Simulation summary

At the r2SCAN level, Ni8CrIn7 (Fd-3m) (far pair) shows a d_min(Cr–Cr) of 5.359 Å.